Computed values

La4Ga6O15 (Cm)
functional: a learned potential, harmonic, on a structure that the potential relaxed and DFT didn't
lowest optical phonon at Γ (negative if imaginary) by a learned potential: 35 cm⁻¹
highest phonon at Γ without the LO shift by a learned potential: 782 cm⁻¹
lowest phonon among the waves that double the cell (negative if imaginary) by a learned potential: -38 cm⁻¹
most imaginary phonon (negative, or 0 if there is none) by a learned potential: -38 cm⁻¹
top of the phonon spectrum by a learned potential: 787 cm⁻¹